Calculations on the (001) surface of CaBi2 (space group Cmcm) (6.8 Å film) with DFT-PBEsol yield a surface energy of 0.7 J/m².

With DFT (LDA), we obtain for a (11-20)-oriented trigonal barium calcium antimonide BaCa$_2$Sb$_2$ surface (space group P-3m1) (film 5.1 angstroms in thickness) a theoretical band gap of 1.3 eV.